First-principles data

PBE0 run on In4GaAs4Sb (I-4m2, tetragonal), +1.5% isotropic strain within the (001) plane finished: computed band gap = 0.5 eV
r2SCAN+D4 run on Ga4AlAs3Sb2 (R3m), -1.2% biaxial strain in the (10-10) plane (remark: doubtful: the gap is so narrow that the bands may be crossed or inverted) finished: computed band gap = 0.0 eV
hybrid DFT (HSE06) run on Fr2Li3I4Br (C2/m, monoclinic) finished: computed band gap = 4.7 eV
hybrid DFT (HSE06) run on In3GaP2Sb2 (C2, monoclinic) finished: computed band gap = 0.8 eV
GW (G0W0 from PBE) run on cubic BaF2 (Fm-3m), -3% biaxial strain in the (001) plane finished: computed band gap = 9.7 eV; vs measured: unstrained BaF2 (Fm-3m): band gap = 10.6 eV
AM05 run on B8 AlAs, ε_[0001] = -1%, uniaxial finished: computed band gap = 0.0 eV; vs measured: unstrained AlAs (F-43m): band gap = 2.15 eV (300 K)
DFT (r2SCAN) run on Ta3Mg (P4/mmm, tetragonal) finished: computed band gap = 0.0 eV
WC run on TaPd (P4/mmm) finished: computed band gap = 0.0 eV
AM05 run on Zr2PtSi2 (Immm) finished: computed band gap = 0.0 eV
hybrid DFT (HSE06) run on CsKRb2Mg4P4 (I4mm) finished: computed band gap = 2.3 eV
hybrid DFT (HSE06) run on GaP finished: computed band gap = 2.3 eV; vs measured: band gap = 2.25 eV (p-type)
DFT (PBEsol) run on BeZn3SeTeS2 (Pmm2, orthorhombic) finished: computed band gap = 1.1 eV
DFT-LDA run on CsLiZnSe2 (I-4m2, tetragonal) finished: computed band gap = 1.7 eV
hybrid DFT (HSE06) run on ordered GaAs0.2Sb0.8 (Cm, monoclinic) finished: computed band gap = 0.7 eV; vs measured: GaAs0.2Sb0.8 (alloy, F-43m): band gap = 0.68 eV (polycrystal, 300 K, optical)
DFT (r2SCAN) run on BaMg2O3 (Immm), +1.6% biaxial strain in the (100) plane, other dimensions held finished: computed band gap = 3.7 eV
DFT-LDA run on CdHg3Se3Te (Cm, monoclinic) finished: computed band gap = 0.0 eV
hybrid DFT (HSE06) run on TiSiO4 (P2/c, monoclinic) finished: computed band gap = 3.9 eV
optB88-vdW run on Nb2Ru3Al (Cmmm, orthorhombic) finished: computed band gap = 0.0 eV
DFT (PBEsol) run on CrNi2Ag (P4/mmm, tetragonal), under 5 GPa finished: computed band gap = 0.0 eV
hybrid DFT (HSE06) run on SiC (Imm2), at 16 GPa finished: computed band gap = 1.0 eV; vs measured: SiC (hexagonal, c = 1.5117 nm, P63mc) at ambient pressure: band gap = 2.86 eV (300 K)
hybrid DFT (HSE06) run on Ca2Ti3O8 (C2/m, monoclinic), under 15 GPa finished: computed band gap = 4.5 eV
DD-RSH-CAM run on ordered Mg0.25Cd0.75Te (R3m, rhombohedral) finished: computed band gap = 2.2 eV
DFT (r2SCAN) run on AuSn (R-3m, rhombohedral) finished: computed band gap = 0.0 eV; vs measured: AuSn (B8_1, P63/mmc): band gap = 0 eV (a metal, no gap)
MS-PBEl run on CaPd3Au2 (Cmmm, orthorhombic) finished: computed band gap = 0.0 eV
hybrid DFT (HSE06) run on Pb3SnO6 (R-3, rhombohedral), ε_[11-20] = +1%, uniaxial finished: computed band gap = 1.7 eV
SCAN0 run on Mg2GeSiP4 (I-4, tetragonal), in the unit cell of Mg2SnSiP4 finished: computed band gap = 3.2 eV
DD-RSH-CAM run on TiSi3C4 (P3m1, trigonal), ε_[0001] = +1.6%, uniaxial finished: computed band gap = 1.5 eV
SOGGA11 run on FeRu2Co3Ga6 (C2/m) finished: computed band gap = 0.0 eV
HISS+SOC run on TaCu2 (I4/mmm, tetragonal) finished: computed band gap = 0.0 eV
hybrid DFT (HSE06) run on NaHf2N3 (P-3m1, trigonal) finished: computed band gap = 3.0 eV
r2SCAN+SOC run on Na2CuSnCl6 (R3, rhombohedral) finished: computed band gap = 0.0 eV
DD-RSH-CAM run on SnSiO4 (I-4), at 2.5 GPa finished: computed band gap = 7.6 eV